We ran r²SCAN+U on VO (vanadium monoxide) in P-6m2, No. 187 and found that its volume magnetization μ0M is 0.00 T and its energy advantage of parallel spin alignment over the best alternative arrangement is -452.7 meV per magnetic atom.